First-principles data

A two-dimensional crystal of AsSeCl (#11) (1 layer thick) was studied in HSEsol, where its calculated minimum direct band gap equals 1.906 eV.
Measurements on ZnSiAs2 (I-42d) find a formation enthalpy of -92.9 kJ/mol. chalcopyrite ZnSiAs2 was studied in SevenNet-l3i5 (machine-learned potential), where its E_form equals -0.20 eV atom⁻¹.